Simulation summary

AgInGa4S4Se4 (P-42m), +0.75% shear strain between [110] and [001] / DFT (PBEsol) / energy relative to the unstrained cell: 0.080 meV/atom / shear stress: 0.143 GPa
CrAg8 (I4/mmm) / DFT (PBEsol) / elastic constant C13: 104.1 GPa / elastic constant C33: 142.7 GPa / elastic constant C44: 56.23 GPa / largest spin moment on one atom: 3.870 μB / Poisson's ratio (Hill average): 0.362 / longitudinal speed of sound in a polycrystal: 4.011 km/s
Li2TlAsI6 (R-3) / MACE-MPA-0 (machine-learned potential) / energy of formation: -0.83 eV/atom
Ga2Al4P5As (P3m1) / mTASK / theoretical smallest direct gap: 2.897 eV
PtAu3 (C2/m) / DFT (PBEsol) / volume: 16.4 Å³/atom
Al3InP4 (Cm) / DFT (r2SCAN) / mean distance from In to its 4 nearest neighbours: 2.511 Å / mean distance from Al to its 4 nearest neighbours: 2.385 Å
SrPd7 (Fm-3m) / HSE12 / density of states within about 0.2 eV of the Fermi level: 0.831 states/eV per atom
TiNbGeC (P-3m1) / DFT (PBEsol) / volume: 13.6 Å³/atom